Simulation summary

compound	symmetry	system	method	remark	highest Γ-point phonon frequency [cm⁻¹]
trigonal GaIn3B2P6	P3m1	keeping the In3GaB2As6 lattice	DFT-PBEsol	without LO-TO splitting	675
tetragonal Zn3ScY2	P4/mmm	-	PET-OMAD-S (machine-learned potential)	without LO-TO splitting	190
AuGeAs	P3m1	-	PET-OMat-S (machine-learned potential)	doubtful: it relaxed to a cell whose proportions differ from the given one's by over 8%; without LO-TO splitting	146
monoclinic Cu2MgSiS3Se	Cm	-	DFT-PBEsol	without LO-TO splitting	489
rhombohedral ordered ZnS0.75Te0.25	R3m	-	PBE0	without LO-TO splitting	336
orthorhombic HgCdSSe	Pmm2	-	DFT (r2SCAN)	without LO-TO splitting	249
trigonal Zr2HfS2Se4	P3m1	-0.75% (0001) biaxial strain	r2SCAN+D3(BJ)	without LO-TO splitting	328
trigonal SnLuSbO6	P312	-	r2SCAN+D3(BJ)	without LO-TO splitting	691
monoclinic PbCl2	P21/m	+0.5% (100) biaxial strain	hybrid DFT (HSE06)	without LO-TO splitting	188
cubic Al4ZnCdO8	F-43m	-	DFT (r2SCAN)	without LO-TO splitting	841
orthorhombic ordered TiTa0.5Nb1.5	Cmmm	-	DFT (r2SCAN)	without LO-TO splitting	215
W3Mn	Fm-3m	-	DFT-PBEsol	without LO-TO splitting	221